{"compound": "Si(001)-(2×1) surface terminated with hydrogen except at the reaction site", "system": "band of the symmetric Ge-H stretch of GeH3 bonded to Si (one mode per cell) at the reacting site after the step Ge2H6(g) → GeH3* + GeH3* (at the two atoms of one dimer (bare Si and bare Ge)), 2.4 nm² surface cell", "method": "rev-vdW-DF2", "remark": "the product may have lower forms", "harmonic wavenumber [cm^-1]": 2037}
{"compound": "wurtzite GaN", "space_group": "P63mc", "system": "Li on Ga's site next to Mn on Ga's site, charge -2, Cs symmetry, local vibrational mode: the 8th highest of 8, in a phonon gap", "method": "r2SCAN meta-GGA", "remark": "its lab check passed, but had no case like this", "harmonic wavenumber [cm^-1]": 399, "harmonic vibrational wavenumber after ⁷Li → ⁶Li substitution of the defect Li atom [cm^-1]": 405, "harmonic vibrational frequency with one ¹⁴N atom 2.13 Å from the defect's Li replaced by ¹⁵N [cm^-1]": 394}
{"compound": "hydroxylated α-cristobalite SiO2(101) (single silanols, 4.9 OH/nm²)", "system": "band of the skeletal bend at W bonded to five F and O (mixed with the torsion of OH bonded to Si; one mode per cell) at the reacting site after the step O-SiMe3* + WF6 → O-WF5* + SiMe3F (earlier: SiMe3(NMe2) binds at O-H and loses NMe2 as HNMe2), 1.6 nm² surface cell", "method": "r2SCAN+rVV10", "remark": "such values missed their lab check in r2SCAN+rVV10; the product may have lower forms; less sure, as it couples to atoms that were held", "harmonic wavenumber [cm^-1]": 307}
{"compound": "Ru(0001) (clean)", "system": "band of the symmetric C-H stretch of CH3 bonded to Al (one mode per cell) at the reacting site after the step AlMe3 → AlMe2* + Me*, 1.0 nm² surface cell", "method": "rev-vdW-DF2", "remark": "such values missed their lab check in r2SCAN+rVV10; the product may have lower forms", "harmonic wavenumber [cm^-1]": 2924}
{"compound": "NH2/NH-terminated β-Si3N4(0001) (6.0 NH2 nm⁻², 6.0 NH nm⁻²)", "system": "band of the antisymmetric C-H stretch of CH3 bonded to C (4 modes per cell) at the reacting site after the step Ru(dmbd)(CO)3 → Ru(dmbd)(CO)2* + CO (dmbd = 2,3-dimethylbutadiene), 1.5 nm² surface cell", "method": "DFT (PBEsol)", "remark": "such values missed their lab check in r2SCAN+rVV10; the product may have lower forms", "harmonic freq. (intensity-weighted avg.) [cm^-1]": 3022}
{"compound": "romarchite (SnO)", "system": "nitrogen–vacancy complex (N_O–V_O), charge -1, C1 but nearly C2 symmetry, local vibrational mode: the only one", "method": "r2SCAN meta-GGA", "remark": "its lab check passed, but had no case like this; may lie within the host's longitudinal optical band", "harmonic wavenumber [cm^-1]": 563, "ν̃_harm (¹⁴N → ¹⁵N at the defect's N) [cm^-1]": 549}
{"compound": "2H-WSe2", "system": "niobium–hydrogen complex (Nb_W–H_i), 2H polytype, at the measured lattice, charge 0, C2v symmetry, local vibrational mode: the 3rd highest of 4", "method": "DFT (PBEsol)", "harmonic wavenumber [cm^-1]": 708}
{"compound": "hexagonal La2O3", "space_group": "P-3m1", "system": "hydrogen–oxygen complex (H_i–O_i), charge -1, at a 6-fold site of O, C2h symmetry, local vibrational mode: the highest of 5, a bend or wag of H across its bonds to O and O", "method": "r2SCAN meta-GGA", "remark": "the structure may be metastable in r2SCAN", "harmonic wavenumber [cm^-1]": 1283, "harmonic frequency calculated in the 70-atom host supercell with one k-point [cm^-1]": 1276, "wavenumber ν̃ in the harmonic approximation for ²H on the defect's H site [cm^-1]": 924}
{"compound": "zinc-blende ZnS(110), with one H2S for each top Zn, a third of them split into SH and H", "system": "band of the less bonded S-H stretch of hydrogen-bonded SH2 bonded to Zn (one mode per cell) at the reacting site before the step S-H* + HfCl4 → S-HfCl3* + HCl, 1.2 nm² cell", "method": "rev-vdW-DF2", "harmonic wavenumber [cm^-1]": 2329}
{"compound": "OH/H-terminated Ge(100)-(2×1) (one of each per dimer, all OH on the same side of the dimer row)", "system": "band of the rock of CH3 bonded to N (mixed with the N-C stretch of CH2 bonded to C and N; rock of CH3 bonded to C; the higher in wavenumber of 2 such; 3 modes per cell) at the reacting site after the step O-H* + Hf(NEtMe)4 → O-Hf(NEtMe)3* + HNEtMe, 1.3 nm² surface cell", "method": "r2SCAN+rVV10", "remark": "the product may have lower forms", "harmonic freq. (intensity-weighted avg.) [cm^-1]": 1245}
{"compound": "hydroxylated alpha-Al2O3 (0001) carrying 15.3 × 10¹⁴ bridging OH/cm²", "system": "band of the symmetric C-H stretch of CH3 bonded to Si (3 modes per cell) at the reacting site before the step O-SiMe3* + Al2Me6 → O-Al2Me5* + SiMe4 (earlier: SiMe3(NMe2) binds at O-H and loses NMe2 as HNMe2), 1.4 nm² surface cell", "method": "r2SCAN+rVV10", "remark": "such values missed their lab check in r2SCAN+rVV10", "harmonic freq. (intensity-weighted avg.) [cm^-1]": 2998, "Morse-estimated fundamental ν01 [cm^-1]": 2870, "ν̃_harm with H replaced by ²H [cm^-1]": 2154}
{"compound": "2H-MoS2", "space_group": "P63/mmc", "system": "C on S's site next to a vacancy of S, 2H polytype, at the measured lattice, charge -1, Cs but nearly C3v symmetry, local vibrational mode: the 2nd highest of 3", "method": "DFT (PBEsol)", "harmonic wavenumber [cm^-1]": 707}